DFT results

| Compound | Case | Theory | Remark | Result |
|---|---|---|---|---|
| a-InGaZnO (In:Ga:Zn = 1:3:6) | Zn atom (bonded to 4 O at 1.88 to 2.06 Å), defect-free, quenched sample 8 | r2SCAN with semicore states | such values missed their lab check; a learned potential made the glass; the sign means little, as η is near 1 | quadrupole coupling C_Q of ⁶⁷Zn 25.0 MHz |
| a-InGaZnO (In:Ga:Zn = 2:1:3) | Zn atom (neighbours O at 1.96, 2.11, 2.15, 2.18 and 2.18 Å; nearest metal Ga at 2.84 Å; 2.64 Å from the defect) at interstitial H (charge +1; as a hydroxyl; nearest metals Zn at 2.4 Å, Ga at 2.4 Å, In at 2.4 Å, Zn at 2.6 Å and In at 2.7 Å) | LAK on r2SCAN geometries | such values missed their lab check; a learned potential made the glass; includes a lasting rearrangement of the glass | quadrupole coupling C_Q of ⁶⁷Zn 25.2 MHz; field-gradient asymmetry η 0.45 |
| amorphous InGaZnO4 | Zn atom (bonded to 3 O; to 4 O without the defect; 1.71 Å from the defect) at an O vacancy holding one H (charge -1; as H on metal; the missing O was bonded to 1 In, 2 Ga and 1 Zn; nearest metals Ga at 1.5 Å, Zn at 1.7 Å, In at 2.4 Å, Ga at 2.5 Å and Ga at 2.9 Å) | LAK on r2SCAN geometries | such values missed their lab check; a learned potential made the glass; it may ionize in a larger cell; metals trap two of the electrons, and in HSE06 such forms are almost never as stable as charge +1 | quadrupole coupling C_Q of ⁶⁷Zn 21.0 MHz |
| amorphous oxide of In and Zn in the atomic ratio 2:1 | Zn atom (bonded to 4 O; 3.80 Å from the defect) at interstitial H (charge -1; as H on metal; nearest metals Zn at 1.6 Å, Zn at 1.7 Å, In at 2.9 Å, In at 3.3 Å and Zn at 3.6 Å) | LAK on r2SCAN geometries | such values missed their lab check; a learned potential made the glass; usually not the lowest form at this charge; includes a lasting rearrangement of the glass | quadrupole coupling C_Q of ⁶⁷Zn 34.0 MHz |
| amorphous Ga-Zn oxide (Ga:Zn = 2:1) | Zn atom (bonded to 4 O at 1.89 to 2.00 Å), defect-free, quenched sample 8 | LAK on r2SCAN geometries | such values missed their lab check; a learned potential made the glass; the sign means little, as η is near 1 | quadrupole coupling C_Q of ⁶⁷Zn 20.5 MHz |
| amorphous oxide of Ga and Zn in the atomic ratio 1:1 | Zn atom (neighbours O at 2.02, 2.02 and 2.08 Å; H at 1.58 Å; nearest metal Ga at 2.84 Å; 1.58 Å from the defect) at interstitial H (charge -1; as H on metal; nearest metals Zn at 1.6 Å, Zn at 1.8 Å, Ga at 3.1 Å, Ga at 3.2 Å and Zn at 3.3 Å) | DFT (r2SCAN) | such values missed their lab check; a learned potential made the glass; usually not the lowest form at this charge | quadrupole coupling C_Q of ⁶⁷Zn 35.1 MHz; field-gradient asymmetry η 0.51 |
| amorphous Ga-Zn oxide (Ga:Zn = 1:5) | Zn atom (bonded to 4 O at 1.87 to 2.04 Å), defect-free, quenched sample 5 | r2SCAN with semicore states | such values missed their lab check; a learned potential made the glass | quadrupole coupling C_Q of ⁶⁷Zn 27.8 MHz |
| amorphous oxide of In and Zn in the atomic ratio 1:3 | Zn atom (bonded to 4 O at 1.96 to 2.01 Å), defect-free, quenched sample 5 | r2SCAN with semicore states | such values missed their lab check; a learned potential made the glass | quadrupole coupling C_Q of ⁶⁷Zn 20.4 MHz |
| amorphous oxide of In and Zn in the atomic ratio 1:2 | Zn atom (bonded to 4 O; to 3 O without the defect; 3.69 Å from the defect) at an O vacancy holding one H (charge +1; as H on metal; the missing O was bonded to 2 In and 1 Zn; nearest metals Zn at 1.8 Å, In at 2.0 Å, In at 2.3 Å, In at 3.2 Å and Zn at 3.5 Å) | HSE06 on r2SCAN geometries | such values missed their lab check; a learned potential made the glass | quadrupole coupling C_Q of ⁶⁷Zn 44.4 MHz |
| a-InGaZnO (In:Ga:Zn = 5:1:3) | Zn atom (bonded to 4 O at 1.90 to 1.99 Å), defect-free, quenched sample 6 | r2SCAN with semicore states | such values missed their lab check; a learned potential made the glass | quadrupole coupling C_Q of ⁶⁷Zn -15.5 MHz |
| amorphous oxide of In and Zn in the atomic ratio 1:5 | Zn atom (bonded to 5 O at 1.97 to 2.23 Å), defect-free, quenched sample 4 | r2SCAN with semicore states | such values missed their lab check; a learned potential made the glass | quadrupole coupling C_Q of ⁶⁷Zn -16.4 MHz |
| amorphous oxide of Ga and Zn in the atomic ratio 1:2 | Zn atom (bonded to 3 O; to 4 O without the defect; 2.67 Å from the defect) at interstitial H (charge -1; as H on metal; nearest metals Zn at 1.7 Å, Ga at 1.7 Å, Zn at 2.7 Å, Zn at 3.0 Å and Zn at 3.1 Å) | HSE06 on r2SCAN geometries | such values missed their lab check; a learned potential made the glass; usually not the lowest form at this charge | quadrupole coupling C_Q of ⁶⁷Zn 51.5 MHz |
| a-InGaZnO (In:Ga:Zn = 5:1:6) | Zn atom (bonded to 4 O; 3.82 Å from the defect) at an O vacancy holding one H (charge +1; as H on metal; the missing O was bonded to 2 In and 2 Zn; nearest metals Zn at 2.0 Å, In at 2.1 Å, In at 2.1 Å, Ga at 3.7 Å and Ga at 3.7 Å) | HSE06 on r2SCAN geometries | such values missed their lab check; a learned potential made the glass; includes a lasting rearrangement of the glass | quadrupole coupling C_Q of ⁶⁷Zn 19.0 MHz |
| amorphous In-Ga-Zn oxide (In:Ga:Zn = 3:2:1) | Zn atom (bonded to 5 O at 1.89 to 2.48 Å), defect-free, quenched sample 8 | r2SCAN with semicore states | such values missed their lab check; a learned potential made the glass | quadrupole coupling C_Q of ⁶⁷Zn -33.9 MHz |
| a-InGaZnO (In:Ga:Zn = 1:2:1) | Zn atom (bonded to 4 O; to 5 O without the defect; 2.38 Å from the defect) at interstitial H (charge -1; as a hydroxyl; nearest metals Zn at 2.3 Å, Zn at 2.4 Å, Ga at 2.6 Å, Zn at 2.8 Å and Ga at 3.1 Å) | HSE06 on r2SCAN geometries | such values missed their lab check; a learned potential made the glass; metals trap two of the electrons, and in HSE06 such forms are almost never as stable as charge +1; the sign means little, as η is near 1 | quadrupole coupling C_Q of ⁶⁷Zn -17.8 MHz |
| a-InGaZnO (In:Ga:Zn = 10:1:1) | Zn atom (bonded to 5 O; to 4 O without the defect; 3.51 Å from the defect) at an O vacancy holding one H (charge -1; as H on metal; the missing O was bonded to 2 In and 1 Ga; nearest metals In at 1.6 Å, In at 2.1 Å, Ga at 2.4 Å, Zn at 3.6 Å and In at 3.9 Å) | DFT (r2SCAN) | such values missed their lab check; a learned potential made the glass; it may ionize in a larger cell; metals trap two of the electrons, and in HSE06 such forms are almost never as stable as charge +1 | quadrupole coupling C_Q of ⁶⁷Zn 16.7 MHz; field-gradient asymmetry η 0.76 |
| amorphous In-Ga-Zn oxide (In:Ga:Zn = 1:3:2) | Zn atom (bonded to 4 O at 1.97 to 2.19 Å), defect-free, quenched sample 8 | r2SCAN with semicore states | such values missed their lab check; a learned potential made the glass | quadrupole coupling C_Q of ⁶⁷Zn 26.3 MHz |
| amorphous oxide of In and Zn in the atomic ratio 1:1 | Zn atom (bonded to 5 O; to 4 O without the defect; 3.12 Å from the defect) at an O vacancy with one H 4.6 Å away (charge -1; as H on metal; the missing O was bonded to 3 In and 1 Zn; the metals nearest to the vacant site are In at 1.7 Å, In at 2.3 Å, In at 2.5 Å, In at 2.5 Å and Zn at 3.5 Å) | HSE06 on r2SCAN geometries | such values missed their lab check; a learned potential made the glass; it may ionize in a larger cell; metals trap two of the electrons, and in HSE06 such forms are almost never as stable as charge +1 | quadrupole coupling C_Q of ⁶⁷Zn -19.0 MHz |
| a-InGaZnO (In:Ga:Zn = 1:4:1) | Zn atom (bonded to 5 O at 1.96 to 2.49 Å), defect-free, quenched sample 3 | r2SCAN with semicore states | such values missed their lab check; a learned potential made the glass | quadrupole coupling C_Q of ⁶⁷Zn 18.2 MHz |
| amorphous In-Ga-Zn oxide (In:Ga:Zn = 1:1:2) | Zn atom (bonded to 3 O; to 4 O without the defect; 1.72 Å from the defect) (the higher in coupling of 2 such) at an O vacancy (charge 0; the missing O was bonded to 1 Ga and 3 Zn; nearest metals Ga at 1.4 Å, Zn at 1.7 Å, Zn at 1.7 Å, Zn at 2.3 Å and Zn at 3.3 Å) | DFT (r2SCAN) | such values missed their lab check; a learned potential made the glass | quadrupole coupling C_Q of ⁶⁷Zn 25.5 MHz; field-gradient asymmetry η 0.32 |